DFT results

diamond cubic Si (Fd-3m), Sb on Si's site next to interstitial N, charge +1, spin 1/2, about Cs symmetry, nucleus: Si with 4 Si at 2.33 to 2.36 Å, 3.72 Å from the atom with the most spin, mean of 2 alike by DD-PBE0 on HSE06 geometries (remark: sensitive to the k-mesh; the isotropic part lacks core polarization) → isotropic ²⁹Si hyperfine coupling a -20.8 MHz, axial ²⁹Si hyperfine coupling b (A∥ = a + 2b) -3.63 MHz
4H-SiC (P63mc), Fe on Si's site, 4H polytype, charge 0, spin 2, on the hexagonal site of Si, about Cs symmetry, nucleus: Si with 4 C at 1.86 to 1.89 Å, 3.09 Å from the atom with the most spin, the higher in isotropic coupling's size of 2 such by PBEsol on HSE06 geometries (remark: the isotropic part lacks core polarization) → isotropic ²⁹Si hyperfine coupling a -8.10 MHz, axial ²⁹Si hyperfine coupling b (A∥ = a + 2b) -0.92 MHz